Computed values

When Pd4Cu5Au2 (C2/m, #12) is calculated with r²SCAN, the states at the Fermi level is 0.34 per eV per atom. We ran r²SCAN on CrPd15Cu4 (P4/mmm, #123) and found that its states at the Fermi level is 1.18 per eV per atom. When La2Au4Zn5 (Fmmm, #69) is calculated with r²SCAN, the states at the Fermi level is 0.40 per eV per atom. We ran r²SCAN on Zr3TiAs2 (Immm) and found that its states at the Fermi level is 0.39 per eV per atom. We ran r²SCAN on Ta4W3Pt (Pmmm, #47) and found that its states at the Fermi level is 0.56 per eV per atom. When Ru2Zn2P (P4/mbm, #127) is calculated with r²SCAN, the states at the Fermi level is 0.32 per eV per atom. When YAm5N6 (C2/m, #12) is calculated with r²SCAN, the states at the Fermi level is 0.82 per eV per atom. When Nb2Cr3Si (P63/mmc) is calculated with r²SCAN, the states at the Fermi level is 0.38 per eV per atom. We ran r²SCAN on Sc11Pd4Ag9 (Cmmm, #65) and found that its states at the Fermi level is 0.70 per eV per atom. We ran r²SCAN on Sc2Zr2Rh3 (R-3m, #166) and found that its states at the Fermi level is 0.49 per eV per atom. We ran r²SCAN on Sc4RuGa3 (P4/mmm, #123) and found that its states at the Fermi level is 0.35 per eV per atom. We ran r²SCAN on Ca6Pd2Au (Immm) and found that its states at the Fermi level is 0.59 per eV per atom. We ran r2SCAN+rVV10 on Rb3KPd2As2 (Pm, #6) and found that its states at the Fermi level is 0.31 per eV per atom. We ran r²SCAN on ScMgSn (P4/nmm) and found that its states at the Fermi level is 0.52 per eV per atom. We ran r²SCAN on Li2Rh3B2 (Pbam, #55) and found that its states at the Fermi level is 0.16 per eV per atom. We ran r²SCAN on NbW4Cr (P4/mmm, #123) and found that its states at the Fermi level is 0.43 per eV per atom.